r²SCAN predicts that the Si_{Ga}–Si_{As} pair in GaAs (gallium arsenide) (charge 0, C3v symmetry, local vibrational mode: the 4th highest of 4) (remark: may lie within the host's longitudinal optical band) has a fraction of the mode's kinetic energy on an As atom 2.41 Å from the defect's Si (2nd largest fraction among 3 such atoms) of 0.05, a mode kinetic energy fraction on As at 2.41 Å from the defect Si atom (3rd highest value among 3 such neighbors) of 0.04 and an angle of the mode eigenvector to a ⟨111⟩ axis at one of the defect's two silicon atoms of 0 °. r²SCAN gives the H_{i}–Sn_{Si} pair in Si (charge +1, Cs symmetry, local vibrational mode: the 2nd highest of 2, a bend or wag of H across its bonds to Si and Sn) (remark: less sure, as it changed much in a smaller cell) a fraction of the mode's kinetic energy localized on the defect's H atom of 0.83, a fraction of the mode's kinetic energy on a Si atom 1.52 Å from the defect's H atom of 0.12, a fraction of the mode's kinetic energy on a Sn atom 1.84 Å from the defect's H atom of 0.02 and a vibration angle of the defect's H atom from a ⟨111⟩ direction of 12 °. r²SCAN gives the N_{i}–N_{i} pair in 4H-SiC [P63mc, #186] (4H polytype, charge -2, Cs symmetry, local vibrational mode: the 6th highest of 6 found about its light atoms, in a phonon gap) (remark: further local modes may be missing) a fraction of the mode's kinetic energy on a C atom 1.44 Å from the defect's N atom of 0.05, a squared amplitude of the normalised mass-weighted eigenvector on a nearby C atom (4th largest value among 4 such atoms) of 0.04, a kinetic energy fraction of the mode localized on the larger contributor of the 2 Si neighbors at 1.85 Å from the defect N of 0.03 and a fraction of the mode's kinetic energy on a Si atom 1.85 Å from the defect's N atom (smaller fraction of 2 such atoms) of 0.02. r²SCAN gives the H_{i}–H_{i} pair in AlN (aluminum nitride) (charge 0, C3v symmetry, local vibrational mode: the highest of 3, mainly a stretch of H-H) a proportion of the vibrational mode's kinetic energy carried by one atom of the defect's hydrogen pair of 0.51, a proportion of the vibrational mode's kinetic energy carried by the other atom of the defect's H pair of 0.49 and an angle of the mode eigenvector to the crystallographic c axis at one of the defect's two hydrogen atoms of 0 °. r²SCAN gives a H_{i} center in 2H-MoS2 [P63/mmc, #194] (2H polytype, at the measured lattice, charge -1, Cs symmetry, local vibrational mode: the 2nd highest of 3, a bend or wag of H across its bond to S) a fraction of the mode's kinetic energy localized on the defect's H atom of 0.97, a mode kinetic energy fraction on S at 1.43 Å from the defect's H of 0.02 and a tilt of the defect H atom's oscillation direction away from the c-axis of 38 °. r²SCAN predicts that Si on Hf's site next to interstitial H in HfO2 [Pca21] (charge -1, C1 symmetry, local vibrational mode: the 5th highest of 6, mainly a stretch of O-Si) has a mode kinetic energy fraction on O at 1.66 Å from the defect's Si of 0.57, a fraction of the mode's kinetic energy localized on the defect's Si atom of 0.25 and a mode kinetic energy fraction on O at 1.67 Å from the defect's Si of 0.09. r²SCAN predicts that the Ti_{Si}–C_{Si} pair in β-Si3N4 [P63/m, #176] (charge -2, C1 symmetry, local vibrational mode: the 2nd highest of 2 found about its light atoms, in a phonon gap) (remark: the ground state's spin is unsure; the defect has a further local mode, which wasn't calculated; further local modes may be missing; may lie within the host's longitudinal optical band) has a fraction of the mode's kinetic energy localized on the defect's C atom of 0.34, a mode kinetic energy fraction on N at 1.52 Å from the defect's C of 0.12, a normalised kinetic energy distribution (KED) weight of the Si atom contributing more to the mode out of 2 nearby of 0.11, a mode kinetic energy fraction on N at 1.41 Å from the defect's C of 0.10, a modal KE fraction (nearby Si, lower value of 2) of 0.09 and a mode kinetic energy fraction on N at 1.53 Å from the defect's C of 0.03. r²SCAN gives the Zr_{Si}–C_{Si} pair in α-quartz SiO2 [P3221, #154] (charge 0, C1 symmetry, local vibrational mode: the 3rd highest of 5, in a phonon gap) (remark: the structure may be metastable in r2SCAN) a fraction of the mode's kinetic energy localized on the defect's C atom of 0.32, a mode kinetic energy fraction on O at 1.42 Å from the defect's C of 0.13, a normalised kinetic energy distribution (KED) weight of the O atom contributing more to the mode out of 2 nearby of 0.12, a modal KE fraction (nearby O, lower value of 2) of 0.10, a mode kinetic energy fraction on O at 1.39 Å from the defect's C of 0.07 and a tilt of the defect C atom's oscillation direction away from the c-axis of 73 °. r²SCAN predicts that C on O's site next to interstitial H in beta-Ga2O3 [C2/m] (charge -1, at a 3-fold site of O, Cs symmetry, local vibrational mode: the 3rd highest of 4, a bend or wag of H across its bond to C) has a fraction of the mode's kinetic energy localized on the defect's H atom of 0.85 and a fraction of the mode's kinetic energy localized on the defect's C atom of 0.11. r²SCAN gives a Si_{In} center in bixbyite In2O3 (charge +1, S6 symmetry, local vibrational mode: the 3rd highest of 3 found about its light atoms, mostly of atoms other than the defect's Si, 2-fold degenerate, in a phonon gap) (remark: further local modes may be missing; may lie within the host's longitudinal optical band) a fraction of the mode's kinetic energy localized on the defect's Si atom of 0.06, a largest single-atom fractional contribution to the kinetic energy of the mode among 4 nearby indium atoms of 0.04, a fraction of the mode's kinetic energy on a nearby In atom (2nd largest contribution among 4 such atoms) of 0.04, a fraction of the mode's kinetic energy on a nearby In atom (3rd largest contribution among 4 such atoms) of 0.02 and a squared amplitude of the normalised mass-weighted eigenvector on a nearby In atom (4th largest value among 4 such atoms) of 0.02. r²SCAN predicts that Li on Ga's site in wurtzite GaN [P63mc] (charge 0, Cs but nearly C3v symmetry, local vibrational mode: the 2nd highest of 5, mainly a stretch of N-Li, in a phonon gap) has a mode kinetic energy fraction on N at 2.10 Å from the defect's Li of 0.53, a fraction of the mode's kinetic energy localized on the defect's Li atom of 0.20, a mode kinetic energy fraction on N at 2.16 Å from the defect's Li of 0.06 and a mode kinetic energy fraction on N at 1.95 Å from the defect's Li of 0.02. r²SCAN gives the H_{i}–Al_{Zr} pair in HfZrO4 (hafnium zirconium oxide) [Pc, #7] (polar orthorhombic phase, Hf and Zr in alternate (001) planes, charge -2, C1 symmetry, local vibrational mode: the 3rd highest of 3) a fraction of the mode's kinetic energy localized on the defect's H atom of 0.94 and a mode kinetic energy fraction on O at 2.28 Å from the defect's H of 0.03.